Within r²SCAN, the tetragonal Be2 P4 Si1 Sn1 (101) surface (space group I$\bar{4}$, no. 82) (Be-terminated, with P and Sn beneath, from the bulk band edges) is found to have an EA of 4.1 eV. The (110) facet of monoclinic RbCuCl$_3$ (rubidium copper trichloride) (space group C2/c, no. 15) (RbCl-terminated, with Rb beneath, from the bulk band edges) was studied in HSE06, where its EA equals 4.0 eV.